Calculated properties

At the r2SCAN+rVV10 with HSE06 band edges level, Pr_Na in cubic NaPrTe2 [Fd-3m] (at the allowed chemical potentials that minimize its formation energy) (remark: further charges may be stable) shows a formation energy with Fermi level in mid gap of -1.04 eV.

According to r2SCAN+rVV10 with HSE06 band edges, Br on Se's site in cristobalite-like GeSe2 [I-42d] (in the growth that favours it most) (remark: further charges may be stable) has a formation energy with Fermi level in mid gap of 1.23 eV.